Q: What does r²SCAN give for ScZr2Au3Al3 (space group Amm2) (+2% biaxial strain in the (001) plane)?
A: The volume is 19 Å^3/atom.

Task: estimate the PBEsol result for Ga3 In2 P5 (space group Imm2) (-1.6% biaxial strain in the (100) plane).
Answer: me* 0.37 m₀